First-principles data

PET-MAD-S 1.6 (machine-learned potential) run on HgMg2Te4Zn in Aem2 finished: aggregate shear-wave velocity VS = 1.713 km s⁻¹, Debye temperature ΘD from the average sound velocity = 178.7 K